Computed values

We ran DFT-r2SCAN on lithium oxide (LiO2) [Pbca] and found that its avg. Bader vol. (Li) is 3.1 Å3 and its avg. Bader vol. (O) is 12.5 Å3.

We ran DFT-r2SCAN on Y5Al2As [I4/mcm] and found that its avg. Bader vol. (Y) is 19.7 Å3, its avg. Bader vol. (Al) is 34.3 Å3 and its avg. Bader vol. (As) is 36.6 Å3.

We ran r2SCAN+rVV10 on Ba4P2Se [I41/amd] and found that its avg. Bader vol. (Ba) is 33.0 Å3, its avg. Bader vol. (P) is 44.2 Å3 and its avg. Bader vol. (Se) is 49.9 Å3.

We ran r2SCAN+U+rVV10 on rubidium sodium manganese bromide (Rb3NaMn2Br8) [P-3m1] and found that its avg. Bader vol. (Rb) is 31.5 Å3, its avg. Bader vol. (Na) is 8.9 Å3, its avg. Bader vol. (Mn) is 14.8 Å3 and its avg. Bader vol. (Br) is 44.2 Å3.

We ran DFT-r2SCAN on KAlSi3O8 [P-1] and found that its avg. Bader vol. (K) is 20.4 Å3, its avg. Bader vol. (Al) is 3.5 Å3, its avg. Bader vol. (Si) is 2.7 Å3 and its avg. Bader vol. (O) is 18.5 Å3.

When the Cr-Co compound CrCo [Cm] is calculated with DFT-r2SCAN, the avg. Bader vol. (Cr) is 10.9 Å3 and the avg. Bader vol. (Co) is 12.5 Å3.

When iron antimonide (FeSb2) [I4/mcm] is calculated with DFT-r2SCAN, the avg. Bader vol. (Fe) is 13.2 Å3 and the avg. Bader vol. (Sb) is 24.2 Å3.

We ran r2SCAN+U+rVV10 on thallium cobalt iridium chloride (TlCoIrCl6) [C2] and found that its avg. Bader vol. (Tl) is 33.2 Å3, its avg. Bader vol. (Co) is 10.6 Å3, its avg. Bader vol. (Ir) is 14.8 Å3 and its avg. Bader vol. (Cl) is 27.7 Å3.

We ran DFT-r2SCAN on the Sr-Zn-Ga compound Sr2Zn7Ga [P-4m2] and found that its avg. Bader vol. (Sr) is 19.2 Å3, its avg. Bader vol. (Zn) is 20.1 Å3 and its avg. Bader vol. (Ga) is 21.4 Å3.

We ran r2SCAN+rVV10 on cesium cerium yttrium selenide (Cs4Ce3YSe8) [R-3m] and found that its avg. Bader vol. (Cs) is 38.3 Å3, its avg. Bader vol. (Ce) is 21.6 Å3, its avg. Bader vol. (Y) is 15.8 Å3 and its avg. Bader vol. (Se) is 39.2 Å3.

We ran DFT-r2SCAN on Pd5In2Al [Pbam] and found that its avg. Bader vol. (Pd) is 18.2 Å3, its avg. Bader vol. (In) is 14.9 Å3 and its avg. Bader vol. (Al) is 6.8 Å3.

We ran r2SCAN+rVV10 on C4H4ClN3 [Cmce] and found that its avg. Bader vol. (C) is 7.9 Å3, its avg. Bader vol. (H) is 4.5 Å3, its avg. Bader vol. (N) is 15.0 Å3 and its avg. Bader vol. (Cl) is 29.0 Å3.

When thallium scandium chromium telluride (Tl3Sc2CrTe6) [C2/m] is calculated with r2SCAN+rVV10, the avg. Bader vol. (Tl) is 30.7 Å3, the avg. Bader vol. (Sc) is 12.0 Å3, the avg. Bader vol. (Cr) is 12.9 Å3 and the avg. Bader vol. (Te) is 38.9 Å3.

When C12H10Cl2N2Zn [P-1] is calculated with r2SCAN+rVV10, the avg. Bader vol. (N) is 13.2 Å3, the avg. Bader vol. (H) is 6.3 Å3, the avg. Bader vol. (Zn) is 12.2 Å3, the avg. Bader vol. (C) is 10.4 Å3 and the avg. Bader vol. (Cl) is 34.3 Å3.

When iridium cadmium thallium hydride (IrCdTlH6) [P312] is calculated with DFT-r2SCAN, the avg. Bader vol. (Ir) is 19.7 Å3, the avg. Bader vol. (Cd) is 19.4 Å3, the avg. Bader vol. (Tl) is 33.0 Å3 and the avg. Bader vol. (H) is 7.5 Å3.

When the Sr-Zn-Ga compound SrZn2Ga3 [P6/mmm] is calculated with DFT-r2SCAN, the avg. Bader vol. (Sr) is 19.6 Å3, the avg. Bader vol. (Zn) is 17.0 Å3 and the avg. Bader vol. (Ga) is 21.2 Å3.

We ran DFT-r2SCAN on EuV2O6(IO3) [Pbcm] and found that its avg. Bader vol. (Eu) is 14.8 Å3, its avg. Bader vol. (V) is 7.2 Å3, its avg. Bader vol. (I) is 14.8 Å3 and its avg. Bader vol. (O) is 15.1 Å3.

When RuHCl5 [C2/c] is calculated with r2SCAN+rVV10, the avg. Bader vol. (Ru) is 12.6 Å3, the avg. Bader vol. (H) is 2.5 Å3 and the avg. Bader vol. (Cl) is 26.4 Å3.

When Ru3CuGa4 [Pmmm] is calculated with DFT-r2SCAN, the avg. Bader vol. (Ru) is 16.6 Å3, the avg. Bader vol. (Cu) is 12.4 Å3 and the avg. Bader vol. (Ga) is 11.4 Å3.

We ran DFT-r2SCAN on yttrium nickel zinc germanide (Y3NiZn3Ge2) [P-62m] and found that its avg. Bader vol. (Y) is 15.7 Å3, its avg. Bader vol. (Ni) is 18.5 Å3, its avg. Bader vol. (Zn) is 17.3 Å3 and its avg. Bader vol. (Ge) is 26.3 Å3.

When WTe2 [C2/m] is calculated with r2SCAN+rVV10, the avg. Bader vol. (W) is 16.0 Å3 and the avg. Bader vol. (Te) is 31.6 Å3.

When titanium oxide (Ti6O11) [P-1] is calculated with r2SCAN+U, the avg. Bader vol. (Ti) is 7.4 Å3 and the avg. Bader vol. (O) is 13.8 Å3.

We ran r2SCAN+U on strontium nickel ruthenium oxide (Sr6NiRu2O12) [C2/m] and found that its avg. Bader vol. (Sr) is 16.4 Å3, its avg. Bader vol. (Ni) is 8.1 Å3, its avg. Bader vol. (Ru) is 9.4 Å3 and its avg. Bader vol. (O) is 13.5 Å3.

When C18H24CuN2O12 [P-1] is calculated with r2SCAN+rVV10, the avg. Bader vol. (N) is 13.1 Å3, the avg. Bader vol. (H) is 4.0 Å3, the avg. Bader vol. (Cu) is 9.5 Å3, the avg. Bader vol. (C) is 8.9 Å3 and the avg. Bader vol. (O) is 16.9 Å3.

We ran DFT-r2SCAN on Sr2Ni4Ga3Si [P-4m2] and found that its avg. Bader vol. (Sr) is 17.3 Å3, its avg. Bader vol. (Ni) is 16.8 Å3, its avg. Bader vol. (Ga) is 17.6 Å3 and its avg. Bader vol. (Si) is 18.2 Å3.

We ran DFT-r2SCAN on the Ca-Mg-Al compound Ca2Mg3Al [R-3m] and found that its avg. Bader vol. (Ca) is 17.2 Å3, its avg. Bader vol. (Mg) is 19.6 Å3 and its avg. Bader vol. (Al) is 51.8 Å3.

We ran DFT-r2SCAN on ScAu5Zn6 [Immm] and found that its avg. Bader vol. (Sc) is 11.0 Å3, its avg. Bader vol. (Au) is 21.1 Å3 and its avg. Bader vol. (Zn) is 12.7 Å3.

We ran DFT-r2SCAN on vanadium tungsten silicide (V3W2Si3) [Ibam] and found that its avg. Bader vol. (V) is 10.2 Å3, its avg. Bader vol. (W) is 15.9 Å3 and its avg. Bader vol. (Si) is 14.9 Å3.

We ran r2SCAN+rVV10 on La2Sc2Bi2P [I4/mmm] and found that its avg. Bader vol. (La) is 27.7 Å3, its avg. Bader vol. (Sc) is 12.3 Å3, its avg. Bader vol. (Bi) is 46.7 Å3 and its avg. Bader vol. (P) is 25.9 Å3.

We ran r2SCAN+U on La2CuIrO6 [C2/m] and found that its avg. Bader vol. (La) is 17.9 Å3, its avg. Bader vol. (Cu) is 8.9 Å3, its avg. Bader vol. (Ir) is 12.0 Å3 and its avg. Bader vol. (O) is 11.6 Å3.

When strontium gold rhodium oxide (Sr2AuRhO6) [C2/m] is calculated with DFT-r2SCAN, the avg. Bader vol. (Sr) is 16.1 Å3, the avg. Bader vol. (Au) is 18.1 Å3, the avg. Bader vol. (Rh) is 10.6 Å3 and the avg. Bader vol. (O) is 12.9 Å3.

We ran DFT-r2SCAN on the Eu-Cu-In compound EuCuIn4 [Cmcm] and found that its avg. Bader vol. (Eu) is 21.5 Å3, its avg. Bader vol. (Cu) is 17.1 Å3 and its avg. Bader vol. (In) is 25.5 Å3.